Sc3AlN4 (space group I4/mmm) by PBEsol => average volume per atom 10.5 Å³ per atom